Relaxed structures from a DFT study of Mo on Si's site at the 30° Shockley partial in Si (Fd-3m)

They can include metastable forms and reference structures, such as a clean host or a free molecule. Learned potentials proposed many of the starting structures, and made any amorphous part.

The defect in the dipole's cell (MoSi575, charge -1, net moment 1 μB), relaxed in r2SCAN:
576
Lattice="20.5541 -18.8822 0.9265 19.5229 18.8822 -0.7957 0 0 15.3992" pbc="T T T"
Si 11.991 9.029 -0.319
Si 27.574 9.809 -0.264
Si 16.502 5.889 -0.151
Si 25.394 6.66 -0.165
Si 25.367 9.01 -0.179
Si 14.224 9.832 -0.217
Si 14.237 12.209 -0.217
Si 16.556 3.532 -0.081
Si 23.238 3.523 -0.055
Si 23.182 5.876 -0.117
Si 18.728 6.668 -0.12
Si 18.706 9.025 -0.143
Si 20.931 9.804 -0.134
Si 20.936 12.162 -0.113
Si 23.157 12.944 -0.135
Si 16.484 12.969 -0.136
Si 16.529 15.332 -0.08
Si 23.189 15.301 -0.074
Si 21.028 2.739 -0.035
Si 18.777 16.112 -0.039
Si 12.382 -0.413 0.142
Si 18.929 -0.396 0.085
Si 14.555 0.388 0.071
Si 21.139 0.385 0.066
Si 12.423 -2.781 0.267
Si 25.763 -2.747 0.265
Si 28.09 -6.666 0.411
Si 10.289 -6.039 0.435
Si 10.283 -3.73 0.435
Si 30.325 -5.849 0.518
Si 30.333 -3.466 0.458
Si 8.05 -6.739 0.553
Si 5.874 -2.778 0.667
Si 32.588 -2.692 0.803
Si 5.949 -0.397 0.84
Si 3.785 0.406 0.924
Si 39.484 -0.398 1.02
Si 37.269 0.403 1.037
Si 32.771 -0.333 1.187
Si 4.062 2.76 1.155
Si 6.331 3.526 1.24
Si 6.377 5.891 1.318
Si 33.107 3.616 1.43
Si 33.132 5.952 1.482
Si 8.626 6.644 1.519
Si 28.698 6.73 1.636
Si 28.686 9.063 1.648
Si 10.877 9.834 1.584
Si 9.183 -0.626 1.716
Si 10.952 2.692 1.681
Si 30.901 2.887 1.705
Si 13.139 5.877 1.681
Si 15.353 9.038 1.721
Si 13.178 3.514 1.765
Si 26.554 3.537 1.819
Si 19.847 5.881 1.815
Si 26.508 5.892 1.757
Si 15.368 6.674 1.754
Si 22.067 6.66 1.808
Si 22.039 9.014 1.789
Si 17.587 9.815 1.775
Si 24.257 9.794 1.755
Si 24.252 12.144 1.774
Si 17.598 12.176 1.792
Si 19.83 12.955 1.817
Si 17.685 2.746 1.87
Si 24.355 2.742 1.877
Si 19.904 3.526 1.878
Si 19.875 15.313 1.878
Si 22.104 16.104 1.871
Si 15.605 -0.399 2.044
Si 22.272 -0.4 1.997
Si 28.811 -0.378 1.989
Si 11.245 0.365 2.038
Si 17.812 0.393 2.009
Si 24.473 0.388 1.967
Si 17.953 -16.119 2.083
Si 20.182 -15.325 2.069
Si 20.236 -12.967 2.145
Si 20.183 -3.535 2.119
Si 15.729 -2.753 2.131
Si 22.4 -2.754 2.127
Si 15.821 -12.156 2.2
Si 22.466 -12.182 2.164
Si 15.823 -9.807 2.229
Si 22.486 -9.822 2.197
Si 18.039 -9.025 2.192
Si 24.719 -9.043 2.246
Si 18.018 -6.672 2.181
Si 24.71 -6.68 2.227
Si 13.572 -5.904 2.244
Si 20.235 -5.889 2.173
Si 13.53 -3.551 2.194
Si 26.906 -3.529 2.23
Si 26.941 -5.893 2.307
Si 9.167 -2.887 2.326
Si 29.13 -2.707 2.311
Si 30.873 0.617 2.277
Si 29.201 -9.856 2.405
Si 11.388 -9.062 2.353
Si 11.376 -6.725 2.373
Si 31.45 -6.669 2.468
Si 6.943 -5.964 2.499
Si 6.958 -3.624 2.543
Si 33.694 -5.898 2.642
Si 33.737 -3.531 2.701
Si 7.248 0.361 2.693
Si 36.003 -2.768 2.794
Si 2.701 -0.407 2.831
Si 0.506 0.399 2.863
Si 36.268 -0.41 2.99
Si 34.103 0.397 3.037
Si 7.476 2.701 3.149
Si 34.196 2.77 3.297
Si 32.028 6.72 3.428
Si 9.748 3.429 3.536
Si 9.754 5.82 3.478
Si 11.994 9.022 3.533
Si 29.797 3.718 3.599
Si 29.789 6.026 3.566
Si 11.99 6.643 3.58
Si 14.232 9.811 3.639
Si 27.581 9.814 3.599
Si 14.254 12.177 3.65
Si 14.323 2.736 3.733
Si 27.659 2.764 3.748
Si 16.496 5.891 3.7
Si 23.186 5.881 3.736
Si 18.725 6.668 3.731
Si 25.397 6.672 3.688
Si 18.704 9.027 3.707
Si 25.369 9.022 3.673
Si 20.93 9.808 3.715
Si 20.938 12.166 3.735
Si 23.163 12.947 3.714
Si 16.494 12.954 3.724
Si 21.033 2.743 3.816
Si 16.548 3.531 3.773
Si 23.242 3.527 3.798
Si 16.548 15.313 3.789
Si 23.205 15.306 3.772
Si 18.787 16.105 3.821
Si 18.959 -0.394 3.931
Si 25.528 -0.4 3.938
Si 21.162 0.389 3.917
Si 27.701 0.396 3.893
Si 21.274 -16.119 3.982
Si 16.88 -15.312 4.034
Si 23.516 -15.326 4.013
Si 19.06 -2.748 4.033
Si 12.229 -0.428 4.048
Si 14.445 0.386 3.952
Si 16.917 -12.957 4.105
Si 23.575 -12.966 4.091
Si 19.137 -12.172 4.08
Si 19.146 -9.815 4.112
Si 21.37 -9.034 4.118
Si 21.352 -6.677 4.106
Si 16.905 -5.89 4.107
Si 23.578 -5.899 4.137
Si 16.852 -3.538 4.056
Si 23.53 -3.542 4.075
Si 12.416 -2.774 4.124
Si 25.75 -2.749 4.118
Si 25.817 -12.191 4.159
Si 12.509 -9.832 4.248
Si 25.844 -9.823 4.184
Si 14.714 -9.027 4.164
Si 14.694 -6.678 4.157
Si 28.085 -9.043 4.302
Si 28.093 -6.663 4.256
Si 10.244 -5.914 4.295
Si 10.224 -3.553 4.3
Si 30.341 -3.452 4.295
Si 8.043 -6.723 4.413
Si 30.331 -5.842 4.353
Si 5.911 -2.799 4.51
Si 32.631 -2.738 4.628
Si 6.116 -0.434 4.629
Si 3.903 0.387 4.731
Si 30.934 0.613 4.739
Si 32.998 -0.404 4.942
Si 39.51 -0.408 4.917
Si 37.331 0.4 4.956
Si 4.079 2.751 4.995
Si 6.343 3.514 5.074
Si 6.384 5.883 5.159
Si 33.137 3.613 5.253
Si 33.143 5.95 5.323
Si 30.941 2.859 5.426
Si 8.63 6.641 5.364
Si 10.876 9.837 5.429
Si 10.923 2.679 5.547
Si 13.129 5.867 5.537
Si 28.702 6.719 5.528
Si 28.69 9.056 5.517
Si 13.161 3.499 5.62
Si 26.505 5.896 5.612
Si 15.362 6.666 5.611
Si 15.352 9.031 5.584
Si 22.037 9.016 5.64
Si 17.587 9.808 5.631
Si 24.255 9.792 5.61
Si 24.246 12.142 5.631
Si 28.995 -0.354 5.746
Si 17.692 2.749 5.718
Si 24.357 2.742 5.734
Si 19.91 3.528 5.73
Si 26.555 3.544 5.67
Si 19.849 5.883 5.665
Si 22.067 6.663 5.659
Si 17.603 12.168 5.652
Si 19.835 12.952 5.671
Si 19.884 15.311 5.735
Si 22.114 16.104 5.719
Si 17.832 0.395 5.835
Si 17.962 -16.115 5.937
Si 20.186 -15.318 5.923
Si 15.635 -0.399 5.853
Si 22.258 -0.401 5.873
Si 24.457 0.387 5.86
Si 20.239 -12.96 5.997
Si 15.829 -12.153 6.046
Si 22.468 -12.174 6.016
Si 22.489 -9.815 6.047
Si 18.04 -9.024 6.043
Si 18.016 -6.672 6.035
Si 20.233 -5.89 6.025
Si 13.536 -3.555 6.043
Si 20.18 -3.535 5.971
Si 15.734 -2.753 5.973
Si 22.397 -2.755 5.981
Si 11.089 0.347 5.989
Si 15.825 -9.805 6.079
Si 24.722 -9.035 6.097
Si 24.718 -6.671 6.076
Si 13.577 -5.907 6.087
Si 26.923 -3.513 6.074
Si 11.389 -9.066 6.178
Si 11.379 -6.73 6.174
Si 26.953 -5.881 6.153
Si 29.159 -2.691 6.151
Si 29.202 -9.858 6.252
Si 31.446 -6.663 6.315
Si 9.14 -2.875 6.305
Si 6.933 -5.962 6.361
Si 6.938 -3.624 6.425
Si 33.697 -5.914 6.495
Si 33.744 -3.554 6.556
Si 36.002 -2.771 6.648
Si 2.763 -0.407 6.65
Si 7.081 0.39 6.646
Si 0.568 0.397 6.708
Si 36.225 -0.407 6.863
Si 34.053 0.43 6.887
Si 9.136 -0.622 6.958
Si 7.445 2.72 7.019
Si 34.182 2.783 7.149
Si 9.745 5.827 7.332
Si 32.036 6.716 7.272
Si 9.731 3.439 7.393
Si 29.867 3.537 7.446
Si 29.841 5.898 7.405
Si 11.984 6.649 7.431
Si 11.991 9.029 7.383
Si 25.396 6.659 7.548
Si 25.367 9.01 7.527
Si 14.227 9.822 7.498
Si 27.573 9.814 7.451
Si 14.245 12.194 7.519
Si 14.335 2.736 7.579
Si 27.677 2.762 7.588
Si 16.555 3.534 7.622
Si 16.501 5.891 7.552
Si 23.182 5.881 7.588
Si 18.728 6.669 7.583
Si 18.705 9.027 7.562
Si 20.93 9.806 7.569
Si 20.934 12.163 7.592
Si 23.155 12.945 7.569
Si 16.491 12.959 7.577
Si 16.542 15.318 7.649
Si 23.187 15.303 7.631
Si 27.874 0.425 7.703
Si 21.036 2.741 7.67
Si 23.249 3.529 7.655
Si 18.787 16.108 7.675
Si 21.285 -16.118 7.83
Si 12.379 -0.412 7.843
Si 18.925 -0.395 7.792
Si 25.659 -0.395 7.757
Si 14.552 0.388 7.773
Si 21.134 0.386 7.78
Si 16.877 -15.314 7.885
Si 23.526 -15.327 7.856
Si 23.581 -12.967 7.936
Si 19.137 -12.172 7.931
Si 16.846 -3.535 7.908
Si 23.541 -3.534 7.921
Si 19.055 -2.749 7.886
Si 16.918 -12.957 7.955
Si 25.823 -12.197 8.004
Si 19.149 -9.815 7.963
Si 25.847 -9.827 8.031
Si 14.71 -9.032 8.015
Si 21.373 -9.031 7.969
Si 14.685 -6.682 8.009
Si 21.359 -6.673 7.955
Si 16.896 -5.89 7.959
Si 23.586 -5.893 7.985
Si 12.422 -2.78 7.967
Si 25.768 -2.748 7.965
Si 12.497 -9.82 8.096
Si 28.086 -9.044 8.149
Si 28.094 -6.663 8.105
Si 10.287 -6.036 8.137
Si 10.282 -3.727 8.136
Si 30.331 -5.839 8.204
Si 30.335 -3.447 8.151
Si 8.049 -6.734 8.262
Si 5.872 -2.776 8.371
Si 32.628 -2.759 8.475
Si 5.943 -0.395 8.546
Si 3.777 0.406 8.634
Si 33.026 -0.436 8.782
Si 39.528 -0.405 8.759
Si 37.333 0.397 8.808
Si 4.06 2.761 8.858
Si 6.329 3.526 8.941
Si 6.375 5.891 9.018
Si 33.135 3.591 9.129
Si 33.144 5.935 9.167
Si 8.625 6.646 9.219
Si 28.721 6.692 9.335
Si 28.698 9.038 9.348
Si 10.874 9.842 9.281
Si 9.181 -0.625 9.415
Si 10.95 2.692 9.381
Si 30.958 2.789 9.393
Si 13.136 5.879 9.382
Si 15.352 9.037 9.435
Si 13.175 3.516 9.465
Si 26.599 3.518 9.534
Si 19.848 5.881 9.517
Si 26.525 5.875 9.463
Si 15.367 6.673 9.46
Si 22.067 6.661 9.511
Si 22.039 9.014 9.491
Si 17.586 9.814 9.482
Si 24.257 9.793 9.458
Si 24.253 12.143 9.476
Si 17.597 12.175 9.507
Si 19.829 12.954 9.525
Si 31.066 0.46 9.558
Si 17.687 2.745 9.569
Si 24.386 2.743 9.58
Si 19.907 3.526 9.58
Si 19.875 15.312 9.593
Si 22.103 16.104 9.579
Si 15.602 -0.4 9.746
Si 22.297 -0.399 9.695
Si 28.933 -0.421 9.67
Si 11.243 0.366 9.738
Si 17.808 0.392 9.711
Si 24.51 0.393 9.664
Si 17.961 -16.116 9.788
Si 20.186 -15.323 9.77
Si 20.239 -12.964 9.846
Si 20.189 -3.532 9.819
Si 15.728 -2.753 9.831
Si 22.409 -2.752 9.829
Si 15.829 -12.16 9.897
Si 22.468 -12.181 9.865
Si 15.825 -9.81 9.927
Si 22.487 -9.822 9.896
Si 18.041 -9.025 9.891
Si 24.719 -9.045 9.945
Si 18.02 -6.671 9.881
Si 24.711 -6.683 9.925
Si 13.572 -5.906 9.943
Si 20.239 -5.888 9.873
Si 13.529 -3.553 9.893
Si 26.91 -3.541 9.925
Si 11.391 -9.066 10.05
Si 26.942 -5.9 10.004
Si 9.166 -2.885 10.027
Si 29.137 -2.742 10.027
Si 29.199 -9.853 10.105
Si 11.376 -6.728 10.071
Si 31.443 -6.658 10.17
Si 6.942 -5.961 10.203
Si 6.958 -3.622 10.245
Si 33.68 -5.873 10.362
Si 7.249 0.363 10.394
Si 33.7 -3.499 10.45
Si 35.98 -2.762 10.502
Si 2.703 -0.408 10.553
Si 0.509 0.397 10.601
Si 36.214 -0.403 10.72
Si 34.029 0.392 10.804
Si 7.475 2.703 10.849
Si 34.199 2.764 11.009
Si 32.055 6.714 11.117
Si 9.747 3.431 11.237
Si 9.752 5.823 11.178
Si 11.99 9.03 11.234
Si 29.853 3.65 11.348
Si 29.836 5.973 11.254
Si 11.988 6.649 11.28
Si 14.224 9.826 11.347
Si 27.587 9.802 11.292
Si 14.322 2.736 11.431
Si 16.496 5.886 11.402
Si 23.191 5.877 11.434
Si 18.724 6.667 11.431
Si 25.406 6.66 11.389
Si 18.704 9.025 11.409
Si 25.374 9.012 11.372
Si 20.93 9.806 11.417
Si 14.236 12.199 11.364
Si 20.94 12.164 11.438
Si 23.164 12.947 11.415
Si 16.48 12.968 11.43
Si 21.043 2.741 11.512
Si 27.695 2.74 11.482
Si 16.548 3.528 11.472
Si 23.254 3.523 11.495
Si 16.522 15.33 11.5
Si 23.209 15.306 11.475
Si 18.768 16.108 11.527
Si 18.966 -0.394 11.626
Si 25.597 -0.405 11.621
Si 21.174 0.388 11.611
Si 21.269 -16.118 11.689
Si 16.878 -15.311 11.736
Si 23.512 -15.326 11.717
Si 19.063 -2.749 11.732
Si 12.228 -0.43 11.747
Si 27.799 0.327 11.672
Si 14.442 0.386 11.652
Mo 30.187 1.088 11.724
Si 16.919 -12.955 11.807
Si 23.573 -12.966 11.793
Si 19.138 -12.17 11.78
Si 19.149 -9.812 11.813
Si 21.373 -9.03 11.818
Si 21.359 -6.672 11.806
Si 16.906 -5.89 11.806
Si 23.586 -5.894 11.836
Si 16.854 -3.538 11.755
Si 23.547 -3.536 11.775
Si 12.416 -2.776 11.823
Si 25.778 -2.755 11.825
Si 25.815 -12.193 11.861
Si 12.513 -9.836 11.942
Si 25.841 -9.826 11.885
Si 14.717 -9.029 11.863
Si 14.696 -6.68 11.855
Si 28.079 -9.045 12.003
Si 28.085 -6.668 11.96
Si 10.245 -5.917 11.993
Si 10.225 -3.556 11.998
Si 30.325 -3.474 12.011
Si 8.047 -6.732 12.11
Si 30.317 -5.849 12.059
Si 5.913 -2.796 12.212
Si 32.526 -2.564 12.307
Si 6.124 -0.433 12.333
Si 3.914 0.388 12.437
Si 32.393 -0.112 12.45
Si 39.456 -0.405 12.64
Si 37.254 0.4 12.691
Si 4.079 2.752 12.697
Si 6.343 3.516 12.775
Si 6.384 5.884 12.86
Si 33.141 3.639 12.964
Si 33.149 5.966 13.028
Si 8.63 6.644 13.065
Si 10.874 9.842 13.132
Si 10.924 2.679 13.246
Si 30.997 2.816 13.244
Si 13.128 5.868 13.235
Si 28.716 6.687 13.211
Si 28.697 9.032 13.202
Si 13.161 3.501 13.318
Si 26.516 5.875 13.309
Si 15.361 6.665 13.309
Si 15.351 9.031 13.279
Si 22.04 9.012 13.337
Si 17.585 9.81 13.328
Si 24.257 9.79 13.304
Si 24.25 12.139 13.328
Si 17.6 12.172 13.347
Si 17.692 2.745 13.413
Si 24.363 2.736 13.431
Si 19.91 3.526 13.423
Si 26.567 3.52 13.387
Si 19.85 5.881 13.362
Si 22.068 6.659 13.354
Si 19.833 12.953 13.368
Si 19.881 15.312 13.43
Si 22.112 16.104 13.416
Si 15.637 -0.401 13.55
Si 29.102 -0.346 13.543
Si 17.834 0.393 13.53
Si 24.485 0.383 13.543
Si 17.944 -16.116 13.645
Si 20.173 -15.32 13.627
Si 22.278 -0.402 13.559
Si 20.232 -12.962 13.699
Si 22.463 -12.175 13.718
Si 15.832 -12.144 13.746
Si 22.488 -9.815 13.748
Si 18.043 -9.02 13.743
Si 18.02 -6.668 13.734
Si 20.237 -5.888 13.724
Si 13.536 -3.557 13.741
Si 20.185 -3.533 13.669
Si 15.734 -2.755 13.672
Si 22.403 -2.755 13.678
Si 11.092 0.347 13.688
Si 15.829 -9.799 13.779
Si 24.721 -9.034 13.797
Si 24.721 -6.669 13.778
Si 13.577 -5.91 13.785
Si 26.946 -3.502 13.787
Si 11.391 -9.074 13.873
Si 11.38 -6.736 13.871
Si 26.954 -5.874 13.858
Si 29.181 -2.676 13.877
Si 29.201 -9.855 13.953
Si 31.436 -6.659 14.018
Si 9.143 -2.876 14.004
Si 6.936 -5.965 14.055
Si 6.942 -3.627 14.122
Si 33.661 -5.839 14.183
Si 33.67 -3.447 14.227
Si 35.945 -2.734 14.342
Si 2.76 -0.407 14.345
Si 7.091 0.391 14.345
Si 0.563 0.397 14.399
Si 35.98 -0.358 14.538
Si 33.703 0.456 14.521
Si 9.142 -0.623 14.658
Si 7.448 2.721 14.718
Si 34.143 2.776 14.863
Si 9.747 5.828 15.032
Si 32.03 6.722 14.976
Si 9.733 3.44 15.092
Si 29.848 3.577 15.147
Si 29.828 5.922 15.122
Si 11.986 6.649 15.13
Si 14.336 2.735 15.277
Si 27.674 2.744 15.309
Si 27.838 0.392 15.377
Si 21.282 -16.118 15.529
Si 25.631 -0.396 15.469
Si 16.849 -15.323 15.592
Si 23.524 -15.327 15.555
Si 23.579 -12.967 15.636
Si 19.126 -12.176 15.633
Si 16.846 -3.535 15.607
Si 23.539 -3.537 15.623
Si 19.055 -2.749 15.583
Si 16.904 -12.964 15.658
Si 25.821 -12.197 15.704
Si 19.145 -9.818 15.663
Si 25.845 -9.828 15.731
Si 14.71 -9.03 15.715
Si 21.369 -9.034 15.669
Si 14.685 -6.681 15.709
Si 21.357 -6.675 15.656
Si 16.896 -5.889 15.658
Si 23.583 -5.895 15.685
Si 12.495 -9.816 15.798
Si 28.083 -9.045 15.851
